{"compound": "Zn2Al2S5", "space_group": "P2_1", "method": "r²SCAN", "bulk modulus [GPa]": 47}
{"compound": "Ag3TaTe4", "space_group": "P-43m", "method": "r2SCAN+rVV10", "bulk modulus [GPa]": 22}